DFT results

Hf3ZnN (space group Cmcm)
functional: phonons alone in PBEsol, at 300 K
mean free path of electrons at 300 K: 3.4 nm

La3SnC (space group Pm-3m)
functional: the Boltzmann equation for a metal (on r2SCAN's electron-phonon coupling, with PBEsol's spin-orbit correction)
mean free path of electrons at 300 K: 3.0 nm
phonon-limited resistivity at 300 K: 91.15 μΩ cm
resistivity at 300 K of a square wire 8 nm wide in r2SCAN, with any correction for spin-orbit coupling: 115.6 μΩ cm
Drude lifetime of the electrons at 300 K in r2SCAN, with any correction for spin-orbit coupling: 6.1 fs
ratio of the highest to the lowest resistivity by direction in r2SCAN, with any correction for spin-orbit coupling: 1.00
phonon-limited resistivity at 300 K along the best direction in r2SCAN, with any correction for spin-orbit coupling: 91.15 μΩ cm